| Compound | Symmetry | Method | Remark | Highest zone-center phonon [cm⁻¹] |
|---|---|---|---|---|
| hexagonal SnS (tin(II) sulfide) | P-6m2 | r2SCAN meta-GGA | without LO-TO splitting | 110 |
| orthorhombic PbHgSeTe | Pmm2 | PET-OMat-S (machine-learned potential) | without LO-TO splitting | 124 |